Computed values

NbTa3Ru2 (Amm2, orthorhombic) | PBEsol | bulk modulus 248 GPa
CsGaAsH (P3m1, trigonal) | PET-OMAD-S (machine-learned potential) | bulk modulus 32 GPa
WSe3 (Imma) | r2SCAN | bulk modulus 70 GPa
Ta4Cr3 (P6/mmm, hexagonal) | PBEsol | bulk modulus 235 GPa